Simulation summary

With r2SCAN, we obtain for double perovskite Sr$_2$SmNbO$_6$ an electron effective mass along b of 0.78 mₑ, a m$_e$* (3° from [100]) of 0.93 mₑ and a conduction-band effective mass at 3° from the normal to the (001) plane of 1.2 mₑ.

Calculations on tetragonal CrPd$_3$Pt$_4$ (I4/mmm, tetragonal) with r2SCAN yield a size of the spin moment per chromium atom with spin-orbit interaction included of 3.04 μB and a total spin moment M$_{spin}$ with spin–orbit coupling (SOC) of 3.61 μB per formula unit.

With r2SCAN, we obtain for monoclinic Rb$_4$U$_3$O$_8$(AsO$_4$)$_2$ (P2$_1$/m, monoclinic) a rubidium 4p occupation number per atom of 6.0, a barycentre of the filled part of the Rb 4p band referenced to the valence band edge E$_v$ of -8.78 eV, a uranium 6d occupation number per atom of 1.7, a barycentre of the filled part of the U 6d band referenced to the valence band edge E$_v$ of -3.26 eV, a uranium 5f occupation number per atom of 2.5 and a barycentre of the filled part of the U 5f band referenced to the valence band edge E$_v$ of -1.80 eV.

Calculations on cubic Sc$_4$RhZn (F$\bar{4}$3m, cubic) with r2SCAN yield a real dielectric function ε$_1$(633 nm) of 2.3 and an imaginary relative permittivity (2nk) at 633 nm of 26.

Calculations on LuRhO$_3$ perovskite with r2SCAN yield a mean Bader atomic volume of lutetium of 11.3 Å^3, a mean Bader atomic volume of rhodium of 11.5 Å^3 and a mean Bader atomic volume of oxygen of 10.8 Å^3.

Calculations on tetragonal La$_2$MgNi$_4$Ga$_3$ (P$\bar{4}$m2, tetragonal) with r2SCAN yield a formation energy per atom of -0.47 eV per atom.

With r2SCAN+rVV10, we obtain for triclinic C$_{20}$H$_{28}$N$_2$O$_4$ (P$\bar{1}$, triclinic) a band gap pressure coefficient of -138 meV/GPa, a computed band gap volume deformation potential of 2.21 eV, a computed hydrostatic deformation potential of the lowest direct gap (dE/d ln V) of 2.17 eV and a hydrostatic bulk modulus of 16.0 GPa.

With r2SCAN+U, we obtain for AlCoCuO4 (P4122) a mean Bader atomic volume of copper of 7.7 Å^3, a mean Bader atomic volume of cobalt of 10.7 Å^3, a mean Bader atomic volume of aluminum of 3.2 Å^3 and a mean Bader atomic volume of oxygen of 11.7 Å^3.